Computed values

Crystal & Space group & System & Theory & Result \\
\hline
orthorhombic Nb$_3$Al$_5$ & Pmmm, No. 47 & - & MACE-MPA-0 (machine-learned potential) & bulk modulus K 155 GPa \\
Na8InHg3Pb4 & P-6m2 & +3% biaxial strain in the (0001) plane & r²SCAN & near-Fermi-level density of states (DOS, window half-width ≈ 0.4 eV) 0.288 states/eV per atom \\